Calculated properties

Cd2 S1 Se1 (P3m1, trigonal) (50% unlike-species pairs, P3m1 ordering) was studied in GGA-PBEsol, where its length of lattice vector a equals 4.216 Å, its lattice parameter c equals 13.77 Å, its ρ_calc equals 5.264 g/cm^3 and its average nearest-neighbor distance ⟨dNN⟩ equals 2.555 Å.

Co2NiSi6 (Immm) was studied in GFN1-xTB (tight binding), where its atomic volume equals 14.0 Å³ per atom.

Ca1 O6 Pb1 Zr2 (Pmm2, orthorhombic) was studied in GGA-PBE, where its formation energy equals -2.86 eV per atom.

Within r²SCAN, nickel monosilicide (P63/mmc, hexagonal) is found to have a mean density of states in a window of roughly ±0.2 eV centred on EF of 0.403 states/eV per atom and an average Fermi velocity of 7.575 10⁵ m/s.

Within PET-OMat-S (machine-learned potential), niobium oxyphosphate (P4/nmm, tetragonal) (under biaxial strain of -3% in the (001) plane) (remark: without LO-TO splitting) is found to have a highest-frequency Γ mode without LO–TO splitting of 1193 cm^-1.

Within PET-OMat-S (machine-learned potential), Fe2 Pd1 Pt1 (I4/mmm, tetragonal) is found to have an elastic stiffness coefficient c44 of 169.9 GPa, a ν_VRH of -0.095, a longitudinal sound speed in the polycrystalline material of 4.205 km/s, a polycrystalline transverse sound velocity of 3.100 km/s and a Debye temperature from elastic wave velocities of 422.2 K.

Au1 Cl4 In1 (C2/m, monoclinic) was studied in PBEsol+D3, where its atomic volume equals 23.0 Å³ per atom.

Al5 Cu2 (P63/mmc, hexagonal) was studied in GGA-PBE, where its ρ_calc equals 4.101 g/cm^3, its average nearest-neighbor distance ⟨dNN⟩ equals 2.498 Å, its length of lattice vector a equals 7.908 Å, its lattice parameter c equals 7.835 Å and its mean radius of the first coordination shell around the copper site equals 2.680 Å.

Within PET-OMAD-S (machine-learned potential), hexagonal diamond silicon is found to have a frequency of the lowest Γ-point optical mode (negative values denote imaginary frequencies) of 82.88 cm^-1.

C1 Ge2 O8 Sn1 (Cmm2, orthorhombic) was studied in PET-MAD-S 1.6 (machine-learned potential) (remark: doubtful: it relaxed to a cell whose proportions differ from the given one's by over 8%), where its frequency of the lowest Γ-point optical mode (negative values denote imaginary frequencies) equals -664.6 cm^-1.

Within GGA-PBE, Ge1 Si1 Zr1 (C2/c, monoclinic) (uniaxial strain ∥ [001]: -3.6%, transverse dimensions constant) is found to have a computed electronic band gap of 0.00 eV.

Within MS2, Se3 Te1 W2 (P3m1, trigonal) is found to have a me* of 0.45 m₀.